Calculated properties

At the r²SCAN+rVV10 level, the reaction B2H6 → B2H5* + H* (opening one of the surface's Si-Si bonds) on Si(100)-(2×1), with one Cl on each dimer atom (1.18 nm² cell) shows a B-Si distance at the transition state (a bond that the reaction forms) of 2.27 Å, a H-Si distance at the transition state (a bond that the reaction forms) of 2.19 Å, a B-H distance at the transition state (a bond that the reaction breaks) of 1.36 Å, a Si-Si distance at the transition state (a bond that the reaction breaks) of 3.04 Å and a lower bound on the transition state's imaginary frequency of 659 cm-1. At the r²SCAN+rVV10 level, the reaction BH3(g) → BH2* + H* (dissociative adsorption) at the two atoms of one dimer (bare Si and bare Si) on clean Si0.75Ge0.25(001)-(2×1) at the in-plane lattice constant of Si (−1.0% strain) (in-plane supercell area 2.36 nm²) (remark: one random arrangement of the alloy) shows a B-Si distance at the transition state (a bond that the reaction forms) of 1.97 Å, a H-Si distance at the transition state (a bond that the reaction forms) of 1.52 Å, a B-H distance at the transition state (a bond that the reaction breaks) of 1.95 Å and a lower bound on the transition state's imaginary frequency of 270 cm-1.